| crystal | symmetry | case | theory | volume per atom [Å³ per atom] |
|---|---|---|---|---|
| RuPt | P4/nmm, #129 | - | r²SCAN | 14 |
| Pb3CdTeS3 | Pmmm | - | SevenNet-l3i5 (machine-learned potential) | 28 |
| ScHf3N4 | Pm-3m, #221 | - | r²SCAN | 11 |
| SnSi2CGe2 | P3m1, #156 | - | r²SCAN | 19 |
| HfAu2CuZn2 | C2/m, #12 | - | HSEsol | 16 |
| Rb2CsKAg4Te4 | C2/m | - | DFT-LDA | 32 |
| Al3P2As | I-4m2, #119 | ε_biax = +3% in the (001) plane | GFN1-xTB (tight binding) | 22 |
| KCl3 | R-3m, #166 | - | MACE-MPA-0+D3(BJ) (machine-learned potential) | 41 |